Calculated properties

## SrTe<sub>2</sub> (Pa-3, no. 205)
G0W0@r²SCAN results
offset of the lowest direct bandgap above the fundamental bandgap in one-shot GW before excitonic corrections: 0.05 eV

## CoPd<sub>4</sub> (I4/mmm, no. 139)
DFT (r2SCAN) results
D<sub>calc</sub>: 11.31 g cm⁻³
E<sub>hull</sub> (compound itself excluded from the hull): 6 meV/atom
atomisation energy per atom: 4.24 eV per atom
density of states at the Fermi level: 0.93 per eV per atom

## zinc-blende CdSe (F-43m), (211) surface
r²SCAN+rVV10 results
specific surface energy: 0.61 J/m^2

## TiTaSb (I4/mmm, no. 139)
DFT (r2SCAN) results
shear strain at maximum shear stress: 22 %
ideal shear strength on the (001) plane along the a axis: 4.84 GPa

## ZrNiIr (P6<sub>3</sub>/mmc, no. 194)
the RPA on formation and cohesion (on r²SCAN's orbitals) results
cohesive energy in the random-phase approximation: 6.52 eV per atom

## OsPS (P2<sub>1</sub>/c, no. 14), (001) slab
r²SCAN+rVV10 results
specific surface energy: 1.77 J/m^2

## K3SiTe3 (C2/m)
hybrid DFT (HSE06) results
computed minimum vertical gap between the valence and conduction bands: 2.88 eV

## Mn<sub>3</sub>Pt<sub>7</sub> (Cmmm, no. 65)
DFT (r2SCAN) results
site magnetic moment (max.): 4.08 μB
saturation magnetisation μ_0M_s: 0.00 T
abs(P(E<sub>F</sub>)): 0.00 %
min(E<sub>non</sub>-FM) − E<sub>FM</sub>: -60 meV per magnetic atom

## RhAg<sub>8</sub> (I4/mmm, no. 139), (301) slab
DFT (r2SCAN) results
specific surface energy: 1.01 J/m^2

## FeGe<sub>3</sub> (Cmce, no. 64)
DFT (r2SCAN) results
net spin moment: 0.00 Bohr magnetons per atom

## Sr<sub>3</sub>Ni<sub>2</sub>O<sub>5</sub> (Immm, no. 71)
r²SCAN+U results
D<sub>calc</sub>: 5.64 g cm⁻³
E<sub>hull</sub> (compound itself excluded from the hull): 96 meV/atom

## Ag<sub>3</sub>ZrF<sub>7</sub> (Cm, no. 8)
r²SCANh results
net spin moment: 0.00 Bohr magnetons per atom

## double perovskite Sr<sub>2</sub>NdRuO<sub>6</sub>, temperature: 1000
self-consistent phonons (a learned potential corrected by r²SCAN, on DFT's structure as the potential relaxed it when warm) results
lowest static phonon frequency in the supercell at 1000 K (SCPH, r2SCAN-corrected potential): 44 1/cm
static ω of the softest cell-doubling phonon (T = 1000 K, SCPH, r²SCAN-corrected ML potential): 44 1/cm
static frequency of the lowest-lying zone-centre optic mode at 1000 K by SCPH with an interatomic potential corrected to the r2SCAN level: 62 1/cm
static frequency of the lowest zone-center optical phonon, if polar, at 1000 K (SCPH, r2SCAN-corrected potential): 62 1/cm
σ^A (1000 K, SCPH, r²SCAN-corrected MLIP, incl. zero-point motion): 0.38
SCPH volume V at T = 1000 K with an interatomic potential corrected to the r2SCAN level: 14.84 Å³ per atom

## CuPdS2 (P42/mmc)
DFT (r2SCAN) results
computed E<sub>gap</sub>: 0.00 eV

## NbRhSb (F-43m, no. 216), (211) slab
DFT (r2SCAN) results
specific surface energy: 1.18 J/m^2

## Li<sub>5</sub>Zr<sub>3</sub>S<sub>8</sub> (R-3m, no. 166)
DFT (r2SCAN) results
bulk modulus B: 57 GPa

## Bi<sub>2</sub>TiO<sub>5</sub> (Cmc2<sub>1</sub>, no. 36), (100) slab
r²SCAN+rVV10 results
specific surface energy: 0.89 J/m^2

## rhombohedral perovskite BiAlO<sub>3</sub>, gap: HSE06, wavelength: 589, thickness: 500
r²SCAN with spin-orbit coupling, by independent particles and with the shift to HSE06's gap, at 589 nm results
n(589 nm) with SOC (for ħω < direct E<sub>g</sub>): 2.48
birefringence Δn at 589 nm for a photon energy below the direct gap with spin-orbit coupling included: 0.086

## SrBiO3 (P21/c), (10-1) surface
DFT (r2SCAN) results
specific surface energy: 0.73 J/m^2

## BaGe2P2 (P42mc)
DFT (r2SCAN) results
ΔE<sub>f</sub>: -0.63 eV per atom

## Li4Ti9O20 (I41/a)
r²SCAN+DMFT at 600 K, paramagnetic results
largest single-axis instantaneous local moment from dynamical mean-field theory: 1.17 μB
DMFT long-time local moment along one axis in the paramagnetic state, maximum over sites: 0.02 μB

## silver sesquioxide (Ag<sub>2</sub>O<sub>3</sub>) (Fdd2, no. 43)
hybrid DFT (HSE06) results
computed minimum vertical gap between the valence and conduction bands: 1.96 eV

## double perovskite Ba2MnWO6 (Fm-3m)
hybrid DFT (HSE06) results
computed minimum vertical gap between the valence and conduction bands: 3.33 eV
D<sub>calc</sub>: 7.34 g cm⁻³
E<sub>hull</sub> (compound itself excluded from the hull): -45 meV/atom

## LiSrB<sub>3</sub>S<sub>6</sub> (Cc, no. 9)
diffusion Monte Carlo on cohesion (with LDA's fixed nodes) results
E<sub>coh</sub> (DMC): 4.63 eV per atom